Relaxed structures from a DFT study of As on Ge's site at the 90° Shockley partial in Ge (Fd-3m)

They can include metastable forms and reference structures, such as a clean host or a free molecule. Learned potentials proposed many of the starting structures, and made any amorphous part.

The defect in the dipole's cell (AsGe575, charge +1), relaxed in r2SCAN:
576
Lattice="19.6666 -19.7399 -0.006 21.9507 19.7399 -0.0039 0 0 16.0607" pbc="T T T"
Ge 17.186 -13.555 0.048
Ge 24.105 -13.557 0.039
Ge 19.499 -12.735 0.037
Ge 26.372 -12.689 0.028
Ge 12.455 -10.277 0.035
Ge 19.462 -10.274 -0.007
Ge 14.795 -9.446 -0.001
Ge 32.077 6.057 0.046
Ge 34.411 6.958 0.05
Ge 27.414 9.46 -0.002
Ge 22.745 10.285 -0.006
Ge 29.753 10.293 0.033
Ge 15.839 12.698 0.033
Ge 22.712 12.746 0.039
Ge 18.105 13.569 0.04
Ge 25.023 13.567 0.049
Ge 21.937 -16.854 0.1
Ge 17.293 -16.017 0.092
Ge 7.799 -6.942 0.056
Ge 10.13 -6.038 0.051
Ge 10.118 -3.515 0.073
Ge 33.176 -3.016 0.111
Ge 5.274 -2.868 0.116
Ge 36.937 2.882 0.106
Ge 9.039 3.03 0.116
Ge 32.095 3.532 0.069
Ge 4.54 3.73 0.101
Ge 18.003 16.022 0.098
Ge 24.919 16.029 0.095
Ge 20.273 16.867 0.102
Ge 39.622 -0.413 0.189
Ge 2.584 0.425 0.202
Ge 4.939 -0.408 0.269
Ge 37.263 0.421 0.256
Ge 32.727 -0.639 0.539
Ge 9.485 0.652 0.549
Ge 30.36 -0.668 1.503
Ge 11.861 0.669 1.493
Ge 16.445 -0.412 1.764
Ge 23.385 -0.405 1.829
Ge 18.806 0.416 1.827
Ge 25.741 0.432 1.784
Ge 29.775 -10.224 1.935
Ge 32.087 -7.085 1.927
Ge 25.226 -6.989 1.94
Ge 20.662 -6.162 1.942
Ge 27.527 -6.187 1.917
Ge 20.769 -3.7 1.9
Ge 27.584 -3.747 1.881
Ge 13.728 -3.627 1.899
Ge 29.898 -3.045 1.869
Ge 16.131 -2.861 1.892
Ge 23.101 -2.857 1.892
Ge 19.098 2.868 1.888
Ge 26.069 2.878 1.891
Ge 12.306 3.05 1.863
Ge 28.473 3.635 1.898
Ge 21.43 3.711 1.9
Ge 14.619 3.756 1.877
Ge 14.678 6.195 1.918
Ge 21.542 6.173 1.942
Ge 16.979 6.998 1.941
Ge 10.12 7.101 1.936
Ge 12.431 10.239 1.937
Ge 22.956 -12.731 2.04
Ge 15.971 -10.268 2.011
Ge 22.916 -10.276 1.994
Ge 18.301 -9.452 1.996
Ge 11.289 -9.419 2.044
Ge 25.207 -9.434 1.981
Ge 18.332 -6.987 1.952
Ge 11.303 -6.909 2.046
Ge 34.36 -6.247 2.038
Ge 13.662 -6.112 1.959
Ge 28.547 6.124 1.954
Ge 7.849 6.257 2.047
Ge 30.905 6.924 2.042
Ge 23.872 6.999 1.952
Ge 17 9.443 1.983
Ge 30.92 9.435 2.041
Ge 23.907 9.465 1.996
Ge 19.291 10.286 1.995
Ge 26.237 10.281 2.01
Ge 19.253 12.741 2.042
Ge 18.481 -16.846 2.108
Ge 20.773 -16.017 2.099
Ge 13.672 -13.581 2.067
Ge 20.663 -13.56 2.051
Ge 15.998 -12.741 2.05
Ge 6.586 -6.144 2.07
Ge 34.303 -3.816 2.107
Ge 6.506 -3.669 2.11
Ge 36.524 -2.884 2.111
Ge 8.824 -2.766 2.12
Ge 33.387 2.782 2.114
Ge 5.688 2.897 2.119
Ge 35.706 3.684 2.099
Ge 7.909 3.826 2.111
Ge 26.213 12.754 2.051
Ge 21.546 13.571 2.053
Ge 21.437 16.028 2.102
Ge 23.728 16.858 2.11
Ge 1.468 -0.418 2.201
Ge 40.736 0.43 2.191
Ge 36.16 -0.433 2.291
Ge 6.048 0.445 2.3
Ge 8.429 -0.324 2.487
Ge 33.781 0.34 2.477
Ge 12.928 -0.309 3.575
Ge 29.273 0.326 3.581
Ge 15.327 0.428 3.747
Ge 19.922 -0.418 3.842
Ge 26.877 -0.418 3.751
Ge 22.274 0.431 3.846
Ge 28.628 -9.445 3.945
Ge 28.63 -7.027 3.928
Ge 30.945 -6.326 3.926
Ge 24.113 -6.147 3.942
Ge 30.954 -3.926 3.898
Ge 17.279 -3.697 3.906
Ge 24.214 -3.689 3.901
Ge 19.639 -2.872 3.904
Ge 26.532 -2.863 3.877
Ge 12.558 -2.759 3.898
Ge 29.653 2.774 3.895
Ge 15.669 2.874 3.876
Ge 22.562 2.884 3.904
Ge 17.988 3.698 3.901
Ge 24.921 3.711 3.908
Ge 11.257 3.933 3.896
Ge 18.091 6.157 3.944
Ge 11.261 6.335 3.931
Ge 13.576 7.038 3.929
Ge 13.578 9.457 3.948
Ge 26.371 -12.69 4.043
Ge 19.463 -10.273 4.009
Ge 26.338 -10.256 3.993
Ge 14.795 -9.445 4.014
Ge 21.774 -9.446 3.996
Ge 14.824 -6.961 3.971
Ge 21.803 -6.986 3.954
Ge 17.178 -6.163 3.955
Ge 25.028 6.177 3.955
Ge 20.401 6.996 3.955
Ge 27.383 6.971 3.969
Ge 20.434 9.456 3.998
Ge 27.415 9.457 4.012
Ge 15.869 10.265 3.995
Ge 22.745 10.284 4.01
Ge 29.753 10.293 4.048
Ge 15.838 12.698 4.046
Ge 21.937 -16.855 4.115
Ge 17.292 -16.016 4.107
Ge 17.187 -13.555 4.063
Ge 24.104 -13.558 4.055
Ge 19.499 -12.734 4.052
Ge 12.456 -10.277 4.05
Ge 7.799 -6.943 4.071
Ge 10.131 -6.039 4.066
Ge 10.118 -3.516 4.088
Ge 33.17 -3.017 4.123
Ge 5.274 -2.868 4.131
Ge 36.936 2.882 4.121
Ge 9.039 3.03 4.131
Ge 32.091 3.533 4.08
Ge 4.54 3.729 4.116
Ge 32.079 6.055 4.061
Ge 34.411 6.959 4.065
Ge 22.711 12.746 4.054
Ge 18.105 13.568 4.056
Ge 25.023 13.567 4.065
Ge 18.005 16.021 4.113
Ge 24.918 16.028 4.11
Ge 20.273 16.866 4.118
Ge 39.626 -0.412 4.206
Ge 2.581 0.423 4.215
Ge 4.937 -0.408 4.283
Ge 37.272 0.423 4.272
Ge 32.72 -0.64 4.55
Ge 9.485 0.652 4.564
Ge 30.35 -0.657 5.511
Ge 11.861 0.669 5.507
Ge 16.446 -0.412 5.781
Ge 23.399 -0.405 5.843
Ge 18.808 0.416 5.846
Ge 25.76 0.427 5.783
Ge 29.775 -10.226 5.95
Ge 32.089 -7.093 5.944
Ge 27.527 -6.185 5.93
Ge 20.772 -3.699 5.915
Ge 27.586 -3.747 5.89
Ge 13.728 -3.626 5.914
Ge 29.897 -3.037 5.874
Ge 16.131 -2.861 5.908
Ge 23.105 -2.856 5.904
Ge 19.098 2.868 5.905
Ge 26.075 2.875 5.905
Ge 12.306 3.051 5.878
Ge 28.477 3.641 5.91
Ge 21.431 3.71 5.917
Ge 14.618 3.758 5.892
Ge 14.677 6.198 5.934
Ge 15.972 -10.268 6.026
Ge 22.916 -10.276 6.009
Ge 18.301 -9.452 6.011
Ge 25.207 -9.434 5.995
Ge 18.333 -6.986 5.968
Ge 25.226 -6.989 5.954
Ge 20.663 -6.161 5.957
Ge 13.663 -6.112 5.974
Ge 28.547 6.126 5.972
Ge 21.543 6.172 5.958
Ge 16.978 6.999 5.956
Ge 23.873 6.998 5.969
Ge 10.12 7.1 5.951
Ge 17 9.444 5.998
Ge 23.908 9.463 6.012
Ge 12.432 10.234 5.955
Ge 19.291 10.285 6.01
Ge 26.238 10.277 6.026
Ge 18.483 -16.846 6.122
Ge 20.774 -16.017 6.114
Ge 13.673 -13.58 6.081
Ge 20.663 -13.56 6.066
Ge 15.999 -12.741 6.065
Ge 22.956 -12.731 6.056
Ge 11.289 -9.418 6.059
Ge 11.303 -6.908 6.061
Ge 34.36 -6.249 6.052
Ge 6.587 -6.145 6.085
Ge 34.303 -3.818 6.114
Ge 6.506 -3.669 6.124
Ge 36.522 -2.884 6.124
Ge 8.824 -2.767 6.135
Ge 33.386 2.785 6.125
Ge 5.687 2.896 6.135
Ge 35.705 3.686 6.114
Ge 7.909 3.825 6.127
Ge 7.849 6.256 6.062
Ge 30.905 6.926 6.055
Ge 30.921 9.435 6.056
Ge 19.253 12.741 6.057
Ge 26.213 12.752 6.066
Ge 21.546 13.572 6.068
Ge 21.437 16.028 6.117
Ge 23.729 16.858 6.126
Ge 1.471 -0.418 6.219
Ge 40.74 0.43 6.207
Ge 36.162 -0.432 6.302
Ge 6.048 0.445 6.314
Ge 8.428 -0.324 6.5
Ge 33.784 0.343 6.477
Ge 12.926 -0.309 7.589
Ge 29.279 0.327 7.598
Ge 26.882 -0.416 7.763
Ge 15.324 0.428 7.762
Ge 28.63 -7.027 7.94
Ge 30.946 -6.326 7.939
Ge 30.953 -3.925 7.9
Ge 17.28 -3.696 7.921
Ge 24.216 -3.688 7.914
Ge 19.64 -2.871 7.918
Ge 26.533 -2.861 7.887
Ge 12.557 -2.759 7.913
Ge 19.93 -0.418 7.859
Ge 22.287 0.43 7.86
Ge 29.654 2.775 7.908
Ge 15.668 2.874 7.891
Ge 22.567 2.884 7.92
Ge 17.986 3.699 7.915
Ge 24.927 3.708 7.921
Ge 11.257 3.933 7.911
Ge 11.261 6.335 7.947
Ge 13.575 7.038 7.947
Ge 19.463 -10.273 8.024
Ge 26.338 -10.256 8.007
Ge 14.796 -9.444 8.029
Ge 21.774 -9.446 8.011
Ge 28.628 -9.446 7.959
Ge 14.825 -6.96 7.987
Ge 21.803 -6.985 7.969
Ge 17.178 -6.162 7.97
Ge 24.114 -6.147 7.956
Ge 18.091 6.157 7.958
Ge 25.03 6.174 7.971
Ge 20.401 6.996 7.97
Ge 27.385 6.968 7.987
Ge 13.578 9.457 7.966
Ge 20.434 9.456 8.013
Ge 27.416 9.455 8.03
Ge 15.869 10.265 8.011
Ge 22.745 10.284 8.025
Ge 21.937 -16.854 8.131
Ge 17.295 -16.016 8.121
Ge 17.187 -13.555 8.078
Ge 24.105 -13.558 8.07
Ge 19.499 -12.734 8.068
Ge 26.372 -12.689 8.058
Ge 12.457 -10.276 8.065
Ge 7.799 -6.943 8.087
Ge 10.13 -6.038 8.081
Ge 10.118 -3.516 8.103
Ge 33.171 -3.021 8.13
Ge 5.275 -2.868 8.146
Ge 36.939 2.883 8.134
Ge 9.039 3.03 8.146
Ge 32.091 3.537 8.09
Ge 4.54 3.729 8.131
Ge 32.08 6.058 8.074
Ge 34.412 6.96 8.079
Ge 29.754 10.292 8.063
Ge 15.839 12.699 8.059
Ge 22.712 12.746 8.069
Ge 18.105 13.569 8.071
Ge 25.024 13.566 8.079
Ge 18.004 16.021 8.126
Ge 24.92 16.028 8.125
Ge 20.274 16.867 8.134
Ge 39.631 -0.412 8.223
Ge 2.585 0.425 8.231
Ge 4.939 -0.408 8.299
Ge 37.277 0.424 8.282
Ge 32.734 -0.641 8.552
Ge 9.484 0.652 8.579
Ge 30.368 -0.668 9.518
Ge 11.86 0.669 9.522
Ge 16.445 -0.412 9.793
Ge 25.775 0.425 9.801
Ge 27.528 -6.188 9.942
Ge 20.772 -3.699 9.93
Ge 27.585 -3.749 9.899
Ge 13.727 -3.626 9.929
Ge 29.897 -3.043 9.878
Ge 16.13 -2.861 9.922
Ge 23.105 -2.856 9.916
Ge 23.408 -0.405 9.862
Ge 18.805 0.416 9.856
Ge 19.098 2.868 9.918
Ge 26.078 2.874 9.924
Ge 12.306 3.05 9.893
Ge 28.484 3.629 9.929
Ge 21.431 3.711 9.929
Ge 14.618 3.756 9.907
Ge 14.678 6.195 9.948
Ge 15.973 -10.266 10.041
Ge 22.917 -10.275 10.024
Ge 29.775 -10.224 9.965
Ge 18.303 -9.451 10.026
Ge 25.208 -9.434 10.01
Ge 32.087 -7.085 9.961
Ge 18.334 -6.986 9.983
Ge 25.226 -6.989 9.968
Ge 20.664 -6.161 9.972
Ge 13.662 -6.112 9.989
Ge 28.55 6.12 9.993
Ge 21.542 6.173 9.972
Ge 16.978 6.998 9.972
Ge 23.872 6.999 9.982
Ge 10.12 7.101 9.967
Ge 17 9.443 10.013
Ge 23.908 9.464 10.027
Ge 12.431 10.238 9.973
Ge 19.291 10.286 10.025
Ge 26.237 10.28 10.04
Ge 18.482 -16.845 10.138
Ge 20.773 -16.016 10.13
Ge 13.675 -13.576 10.096
Ge 20.664 -13.559 10.081
Ge 16.001 -12.739 10.08
Ge 22.957 -12.73 10.071
Ge 11.289 -9.418 10.074
Ge 11.303 -6.908 10.076
Ge 34.36 -6.248 10.068
Ge 6.587 -6.144 10.1
Ge 34.304 -3.817 10.121
Ge 6.506 -3.669 10.14
Ge 36.527 -2.884 10.142
Ge 33.39 2.794 10.132
Ge 5.688 2.897 10.15
Ge 35.711 3.69 10.127
Ge 7.909 3.826 10.142
Ge 7.849 6.257 10.078
Ge 30.907 6.925 10.07
Ge 30.921 9.435 10.072
Ge 19.254 12.741 10.072
Ge 26.213 12.754 10.081
Ge 21.547 13.571 10.083
Ge 21.439 16.027 10.132
Ge 23.729 16.858 10.14
Ge 8.825 -2.766 10.15
Ge 1.473 -0.418 10.232
Ge 40.743 0.432 10.222
Ge 36.182 -0.434 10.32
Ge 6.048 0.445 10.33
Ge 8.429 -0.324 10.517
Ge 33.804 0.356 10.467
Ge 12.927 -0.31 11.605
Ge 29.293 0.318 11.612
Ge 26.885 -0.432 11.789
Ge 15.325 0.427 11.776
Ge 30.948 -3.914 11.911
Ge 17.279 -3.696 11.936
Ge 24.208 -3.691 11.928
Ge 19.639 -2.872 11.933
Ge 26.528 -2.872 11.896
Ge 12.557 -2.759 11.928
Ge 19.923 -0.417 11.869
Ge 22.276 0.431 11.868
Ge 29.67 2.776 11.938
Ge 15.669 2.873 11.906
Ge 22.563 2.885 11.933
Ge 17.987 3.698 11.93
Ge 24.922 3.711 11.933
Ge 11.257 3.933 11.926
Ge 19.463 -10.272 12.039
Ge 26.339 -10.254 12.023
Ge 14.796 -9.444 12.044
Ge 21.775 -9.446 12.026
Ge 28.63 -9.443 11.976
Ge 14.824 -6.96 12.002
Ge 21.803 -6.986 11.984
Ge 28.628 -7.023 11.956
Ge 30.945 -6.322 11.961
Ge 17.178 -6.162 11.985
Ge 24.114 -6.149 11.971
Ge 18.091 6.157 11.974
Ge 25.028 6.177 11.985
Ge 11.261 6.335 11.962
Ge 13.576 7.036 11.961
Ge 20.401 6.996 11.984
Ge 27.383 6.974 11.999
Ge 13.579 9.455 11.98
Ge 20.434 9.457 12.028
Ge 27.415 9.459 12.043
Ge 15.869 10.265 12.026
Ge 22.745 10.284 12.04
Ge 21.938 -16.854 12.146
Ge 17.294 -16.014 12.137
Ge 17.188 -13.553 12.094
Ge 24.105 -13.557 12.085
Ge 19.5 -12.733 12.083
Ge 26.372 -12.688 12.074
Ge 12.457 -10.275 12.08
Ge 7.799 -6.942 12.102
Ge 10.131 -6.038 12.096
Ge 10.118 -3.516 12.118
Ge 32.106 3.538 12.109
Ge 4.541 3.73 12.146
Ge 32.082 6.06 12.09
Ge 34.415 6.961 12.095
Ge 29.753 10.293 12.078
Ge 15.839 12.699 12.076
Ge 22.712 12.746 12.084
Ge 18.106 13.567 12.087
Ge 25.023 13.568 12.094
Ge 18.006 16.02 12.144
Ge 24.919 16.029 12.14
Ge 20.275 16.867 12.148
Ge 33.177 -3.033 12.152
Ge 5.275 -2.868 12.161
Ge 39.632 -0.411 12.236
Ge 2.584 0.425 12.247
Ge 36.937 2.887 12.15
Ge 9.038 3.03 12.161
Ge 4.939 -0.408 12.315
Ge 37.28 0.428 12.302
Ge 32.811 -0.644 12.558
Ge 9.485 0.652 12.595
Ge 11.861 0.669 13.537
As 30.367 -0.649 13.594
Ge 16.444 -0.412 13.809
Ge 25.749 0.431 13.804
Ge 20.77 -3.7 13.945
Ge 27.561 -3.738 13.922
Ge 13.727 -3.626 13.944
Ge 29.889 -3.057 13.902
Ge 16.13 -2.861 13.937
Ge 23.103 -2.857 13.933
Ge 23.39 -0.405 13.868
Ge 18.805 0.416 13.872
Ge 19.097 2.868 13.934
Ge 26.072 2.878 13.934
Ge 12.306 3.05 13.908
Ge 28.475 3.645 13.937
Ge 21.43 3.711 13.944
Ge 14.619 3.756 13.922
Ge 22.918 -10.273 14.039
Ge 29.775 -10.226 13.981
Ge 18.302 -9.451 14.041
Ge 25.21 -9.43 14.026
Ge 32.089 -7.092 13.976
Ge 18.333 -6.986 13.998
Ge 25.226 -6.984 13.985
Ge 20.663 -6.162 13.987
Ge 27.532 -6.182 13.962
Ge 13.662 -6.112 14.005
Ge 28.547 6.13 14.003
Ge 14.678 6.195 13.964
Ge 21.542 6.173 13.987
Ge 16.978 6.999 13.986
Ge 23.871 6.999 13.997
Ge 10.12 7.1 13.981
Ge 17 9.444 14.028
Ge 23.907 9.464 14.042
Ge 12.432 10.233 13.986
Ge 19.291 10.285 14.041
Ge 20.774 -16.016 14.144
Ge 13.674 -13.577 14.112
Ge 20.664 -13.559 14.097
Ge 16 -12.74 14.096
Ge 22.958 -12.729 14.086
Ge 15.972 -10.267 14.056
Ge 11.29 -9.418 14.089
Ge 11.303 -6.908 14.091
Ge 34.36 -6.25 14.084
Ge 6.587 -6.144 14.115
Ge 35.711 3.689 14.146
Ge 7.849 6.257 14.093
Ge 30.907 6.925 14.086
Ge 30.921 9.436 14.087
Ge 26.237 10.281 14.055
Ge 19.255 12.74 14.088
Ge 26.213 12.755 14.096
Ge 21.547 13.572 14.098
Ge 21.438 16.028 14.147
Ge 18.483 -16.845 14.153
Ge 34.304 -3.819 14.156
Ge 6.506 -3.669 14.155
Ge 36.524 -2.884 14.153
Ge 8.825 -2.766 14.166
Ge 1.472 -0.418 14.249
Ge 40.74 0.431 14.239
Ge 33.389 2.797 14.158
Ge 5.687 2.897 14.165
Ge 7.909 3.825 14.157
Ge 23.729 16.858 14.156
Ge 36.16 -0.432 14.323
Ge 6.048 0.445 14.346
Ge 8.429 -0.324 14.532
Ge 33.776 0.356 14.53
Ge 12.926 -0.309 15.62
Ge 29.206 0.329 15.692
Ge 26.822 -0.425 15.8
Ge 15.325 0.427 15.792
Ge 30.956 -3.913 15.947
Ge 24.203 -3.693 15.947
Ge 19.639 -2.872 15.949
Ge 26.52 -2.869 15.932
Ge 12.557 -2.759 15.944
Ge 19.923 -0.418 15.885
Ge 22.276 0.431 15.885
Ge 29.651 2.783 15.931
Ge 15.668 2.873 15.921
Ge 22.563 2.885 15.948
Ge 17.987 3.698 15.945
Ge 24.922 3.711 15.949
Ge 11.257 3.933 15.941
Ge 26.338 -10.254 16.038
Ge 21.773 -9.447 16.042
Ge 28.629 -9.445 15.99
Ge 14.824 -6.961 16.017
Ge 21.8 -6.988 16
Ge 28.629 -7.025 15.974
Ge 30.943 -6.32 15.965
Ge 17.177 -6.163 16
Ge 24.111 -6.15 15.989
Ge 17.279 -3.697 15.951
Ge 18.091 6.157 15.989
Ge 25.028 6.177 15.999
Ge 11.261 6.334 15.977
Ge 13.576 7.036 15.976
Ge 20.401 6.996 16
Ge 27.382 6.975 16.015
Ge 13.579 9.454 15.995
Ge 20.434 9.456 16.043
Ge 15.87 10.264 16.041
